At the GLLB-SC level, magnesium zinc telluride (MgZnTe2) (P3m1) (-1.2% biaxial strain in the (0001) plane) shows a mean electron effective mass of 0.15 m_e.